Simulation summary

Compound, Symmetry, Case, Method, Remark, Binding energy (positive if they attract) [eV]
Cu, Fm-3m, "Ag-C pair (Ag on Cu's site and interstitial C), 108-site supercell, 2.16 Å apart, sharing 4 host neighbours, C beside 5 Cu", r²SCAN, not checked against measurements, -0.456